## VCoSi (F-43m), (110) surface, 3.8 Å film
PBEsol results
remark: doubtful: it includes the strain energy of another functional's geometry
surface energy: 2.95 J/m²

## CoMnCTe (Pmn21), (100) surface, 4.4 Å film
SevenNet-l3i5 (machine-learned potential) results
surface energy: 1.19 J/m²

## (100)-oriented MoWN surface (I-4m2), 8.5 Å slab
rSCAN results
remark: doubtful: it includes the strain energy of another functional's geometry
surface energy: 2.02 J/m²

## (0001)-oriented TaGe2 surface (P6_222), 9.0 Å slab
PBEsol results
surface energy: 2.04 J/m²

## Ru2PtNi2Al5 (P4/mmm), (110) surface, 4.3 Å film
r2SCAN results
surface energy: 1.96 J/m²

## (100)-oriented ordered PbS0.5Se0.5 surface (Pmmn), 8.6 Å slab
PET-OMat-S (machine-learned potential) results
surface energy: 0.24 J/m²

## AgAl (R-3m), (10-11) surface, 10.2 Å film
LDA results
remark: doubtful: it includes the strain energy of another functional's geometry
surface energy: 1.11 J/m²

## (100)-oriented rutile VO2 surface, 9.1 Å slab
PET-OMAD-S (machine-learned potential) results
surface energy: 0.72 J/m²